Simulation summary

crystal  system  functional  remark  ΔE$_{ads}$, reactive, from the gas phase (exothermic < 0) [eV]
trimethylaluminium on clean IrO$_2$(110)  coverage 0.83 per nm², reacted: split into AlCH3 (on Ir and O), CH3 (on O) and CH3 (on Ir), 2 Al-C bonds opened  vdW-DF2  the same calculation in r2SCAN+rVV10 missed its lab check; the thin slab distorts; counts from the monomer, though the vapour can be largely dimers; other products may be lower  -4.67
Br2 adsorbed on Si(100)-(2×1), with one H on each dimer atom  coverage 0.85 per nm², reacted: split into 2 × Br (on Si), 1 Br-Br bond opened  rev-vdW-DF2//r2SCAN+rVV10  not checked against measurements; other products may be lower  -2.63
GeCl$_4$ adsorbed on the amorphous HfO$_2$ surface carrying 6.7 OH per square nanometre  coverage 0.84 per nm², reacted: split into GeCl3 (on O) and Cl (on Hf), 1 Ge-Cl bond opened  rev-vdW-DF2//r2SCAN+rVV10  not checked against measurements; one small patch, and a learned potential made the glass; other products may be lower  -1.30
adsorbed N atom on amorphous Al$_2$O$_3$ (7.2 OH/nm²)  coverage 0.90 per nm², reacted: NH (with H from the surface, on O)  RPBE-D3//r2SCAN+rVV10  not checked against measurements; one small patch, and a learned potential made the glass; the surface is metastable, as it has a lower form; other products may be lower  -2.42
MoOCl4 adsorbed on bare W(110)  coverage 0.88 per nm², reacted: split into MoCl2 (on W), O (on W) and 2 × Cl (on W), 1 Mo-O and 2 Mo-Cl bonds opened  rev-vdW-DF2  the same calculation in r2SCAN+rVV10 missed its lab check  -7.70
atomic F adsorbed on α-cristobalite SiO2(101) with 4.9 Si-CH3 per nm²  coverage 0.61 per nm², reacted: on 1 Si, CH3 came loose from the slab, and in the surface 1 Si-C bond opened  ωB97M-V//r2SCAN+rVV10  not checked against measurements; other products may be lower  -2.97
CF on TiN(111) with surface NH groups at full coverage in the next nitrogen lattice positions  coverage 1.08 per nm², reacted: split into CHN (with NH from the surface, unbound) and F (on Ti), 1 C-F bond opened  r2SCAN+rVV10  not checked against measurements; an idealized termination; other products may be lower  -4.18
H2S adsorbed on bare Co(0001)  coverage 1.19 per nm², reacted: split into S (on Co) and 2 × H (on Co), 2 S-H bonds opened  r2SCAN+rVV10  this method missed its lab check; other products may be lower  -3.22
hexafluoroacetylacetone (enol) adsorbed on Si0.5Ge0.5(100)-(2×1), with one H on each dimer atom  coverage 0.82 per nm², reacted: C5H3O2F6 (with H from the surface, on Si)  HSE06-D3//r2SCAN+rVV10  not checked against measurements; one random arrangement of the alloy; other products may be lower  -1.77
AlMe3 adsorbed on fluorinated anatase TiO2(001), with 4.7 terminal F per nm²  coverage 0.78 per nm², reacted: split into AlCH3 (on F and O) and C2H6 (unbound), 2 Al-C bonds opened and 1 C-C bond formed  r2SCAN+rVV10  not checked against measurements; electrons probably enter the slab's conduction band, so it's sensitive to the cell and method; the real surface's reconstruction is left out; counts from the monomer, though the vapour can be largely dimers; other products may be lower  -3.07
tBuCOOH adsorbed on hydroxylated monoclinic ZrO2(-111), with 4.5 bridging OH per nm²  coverage 0.75 per nm², reacted: split into C5H9O2 (on Zr) and H (on O), 1 O-H bond opened  r2SCAN+rVV10  not checked against measurements; other products may be lower  -1.91
AlCl₃ adsorbed on the hydroxylated bixbyite In₂O₃ (111) surface (3.4 bridging OH nm⁻²)  coverage 0.56 per nm², reacted: split into AlCl2 (on O) and Cl (on In), 1 Al-Cl bond opened  r2SCAN+rVV10  not checked against measurements; counts from the monomer, though the vapour can be largely dimers; other products may be lower  -3.80
COS adsorbed on bare Rh(111)  coverage 1.01 per nm², reacted: split into CO (on Rh) and S (on Rh), 1 S-C bond opened  r2SCAN+rVV10  this method missed its lab check; other products may be lower  -4.20
SiH2(NEt2)2 adsorbed on amorphous InGaZnO4 with 6.9 OH per nm²  coverage 0.43 per nm², reacted: SiC8H23N2 (with H from the surface, on Ga and O)  r2SCAN+rVV10  not checked against measurements; one small patch, and a learned potential made the glass; the surface is metastable, as it has a lower form; other products may be lower  -2.18
O2 adsorbed on bare NiAl(110)  coverage 1.08 per nm², reacted: split into 2 × O (on Al and Ni), 1 O-O bond opened  vdW-DF2  the same calculation in r2SCAN+rVV10 missed its lab check  -6.86
NbCl$_5$/RuAl(110), clean surface  coverage 1.00 per nm², reacted: split into NbCl3 (on Al and Ru) and 2 × Cl (on Al and Ru), 2 Nb-Cl bonds opened  r2SCAN+rVV10  this method missed its lab check; other products may be lower  -4.78
HCl/β-Ga$_2$O$_3$(010) adsorption system, bare surface  coverage 0.73 per nm², reacted: split into Cl (on Ga) and H (on O), 1 Cl-H bond opened  ωB97M-V//r2SCAN+rVV10  not checked against measurements; the surface is metastable, as it has a lower form; other products may be lower  -2.95
SiH$_2$Cl$_2$ adsorbed on bare hexagonal La$_2$O$_3$(0001)  coverage 0.83 per nm², reacted: split into SiH2Cl (on La and O) and Cl (on La), 1 Si-Cl bond opened  RPBE-D3//r2SCAN+rVV10  not checked against measurements; other products may be lower  -1.84
HfI$_4$ adsorbed at the bare (010) face of α-MoO$_3$  coverage 0.77 per nm², reacted: its Hf on 2 O, 1 of its I on 1 O, rearranged, and in the adsorbate 1 I-I bond formed  RPBE-D3//r2SCAN+rVV10  not checked against measurements; electrons probably enter the slab's conduction band, so it's sensitive to the cell and method; other products may be lower  -0.20
HCl on clean Ta-terminated θ-TaN(0001)  coverage 1.12 per nm², reacted: split into Cl (on Ta) and H (on Ta), 1 Cl-H bond opened  RPBE  the same calculation in r2SCAN+rVV10 missed its lab check; the surface is metastable, as it has a lower form; other products may be lower  -3.45
benzaldehyde adsorbed on amorphous Si3N4 with 4.3 NH2 and 4.3 NH per nm²  coverage 0.86 per nm², reacted: its O on 1 Si, 1 of its C on 1 N, inserted into a surface bond, and in the surface 1 Si-N bond opened and 1 Si-N bond formed  ωB97M-V//r2SCAN+rVV10  not checked against measurements; one small patch, and a learned potential made the glass; the surface is metastable, as it has a lower form; other products may be lower  -1.54
adsorbed XeF$_2$ on a fluorinated wz-ZnO (10-10) surface carrying 11.9 F atoms per nm²  coverage 0.75 per nm², reacted: split into XeF (on O) and F (on Zn), 1 Xe-F bond opened  RPBE-D3//r2SCAN+rVV10  not checked against measurements; the surface is metastable, as it has a lower form; other products may be lower  -0.63
N2O adsorbed on bare CoSi2(111), ending in a Si-Co-Si trilayer  coverage 0.91 per nm², reacted: split into N2 (on Co) and O (on Si), 1 N-O bond opened  r2SCAN+rVV10  not checked against measurements; other products may be lower  -3.44
W(CO)$_6$ on a (2×2)-O overlayer at hcp hollows on Ru(0001), θ_O = 1/4 ML  coverage 0.99 per nm², reacted: split into WC5O5 (on Ru) and CO (on Ru), 1 W-C bond opened  r2SCAN+rVV10  not checked against measurements; other products may be lower  -3.44